silver(III) oxide (Fdd2, no. 43), Ag<sub>i</sub> defect, chemical potential limit: equilibrium with host decomposition phases; r2SCAN with HSE06 band edges; formation energy with Fermi level in mid gap: 0.40 eV
Bi<sub>2</sub>Se<sub>2</sub>S (Pnma, no. 62), V<sub>S</sub> defect, optimal growth conditions for forming the defect; r2SCAN+rVV10 with HSE06 band edges; formation energy with Fermi level in mid gap: 0.27 eV
ordered In<sub>0.75</sub>Ga<sub>0.25</sub>N (Cm, no. 8), N<sub>Ga</sub> defect, chemical potential limit: equilibrium with host decomposition phases; r2SCAN with HSE06 band edges; formation energy with Fermi level in mid gap: 5.19 eV
Bi2O3 (P-421c), O vacancy, site 8e at 0.18 0.21 0.55, in the growth that favours it most; r2SCAN with HSE06 band edges (remark: further charges may be stable); formation energy with Fermi level in mid gap: -1.11 eV
ordered W<sub>0.5</sub>Mo<sub>0.5</sub>S<sub>2</sub> (P-3m1, no. 164), Yb<sub>W</sub> defect, optimal growth conditions for forming the defect; r2SCAN+rVV10 with HSE06 band edges (remark: further charges may be stable); formation energy with Fermi level in mid gap: 3.61 eV
MgHgCd2Se4 (I-42m), La on Hg's site, in the growth that favours it most; r2SCAN+rVV10 with HSE06 band edges; formation energy with Fermi level in mid gap: 1.08 eV
CaCuAs (P6<sub>3</sub>/mmc, no. 194), Mg<sub>Cu</sub> defect, optimal growth conditions for forming the defect; r2SCAN with HSE06 band edges; formation energy with Fermi level in mid gap: 1.53 eV
B1 magnesium selenide, Li<sub>Mg</sub> defect, optimal growth conditions for forming the defect; r2SCAN with HSE06 band edges (remark: further charges may be stable); formation energy with Fermi level in mid gap: -0.22 eV
ordered Cd<sub>0.25</sub>Zn<sub>0.75</sub>Se (P-4m2, no. 115), N<sub>Se</sub> defect, 2g site at (0, 0.5, 0.62), under growth conditions most favorable to the defect; r2SCAN+rVV10 with HSE06 band edges; formation energy with Fermi level in mid gap: 1.99 eV
CaMgGe<sub>2</sub>O<sub>6</sub> (C2/c, no. 15), Li<sub>Ca</sub> defect, optimal growth conditions for forming the defect; r2SCAN with HSE06 band edges; formation energy with Fermi level in mid gap: 0.55 eV
Be5Te3Se2 (I-4m2), interstitial Be, in the growth that favours it most; r2SCAN with HSE06 band edges (remark: further charges may be stable); formation energy with Fermi level in mid gap: 3.57 eV
rubidium hydrogen sulfate (Pc, no. 7), F<sub>O</sub> defect, Wyck. 2a, frac. coords. 0.84 0.49 0.94, most defect-favoring growth limit; r2SCAN with HSE06 band edges; formation energy with Fermi level in mid gap: 1.30 eV